With r2SCAN, we obtain for defect complex V_O + 2 F near the heterointerface of an amorphous HfO₂ film on amorphous SiO₂ (5.5 Å into the amorphous SiO2 from interface 1) (remark: one site in one model; not checked against measurements) a binding energy of 2 F atoms relative to separate interstitials 4.8 Å into amorphous SiO₂ (positive if bound), Fermi level at the amorphous HfO₂ valence-band edge of 7.57 eV, a dissociation energy into 2 separate interstitial F atoms 4.8 Å into amorphous SiO₂ (positive if bound), Fermi level at midgap in amorphous HfO₂ of 4.37 eV and an E_bind (>0 if bound) with respect to 2 separate F_i at 4.8 Å inside a-SiO₂, EF at the a-HfO₂ conduction-band minimum of -0.07 eV.